DFT results

(NH<sub>4</sub>)<sub>2</sub>VO(P<sub>2</sub>O<sub>7</sub>) (P4bm) / r2SCAN+U+rVV10 / field gradient Vzz (N): -0.93 ×10²¹ V/m² / field gradient's asymmetry (N): 0.64 / quadrupole coupling size (N): 0.461 MHz / highest NQR line (N): 0.419 MHz / field gradient Vzz (V): 8.89 ×10²¹ V/m² / field gradient's asymmetry (V): 0.00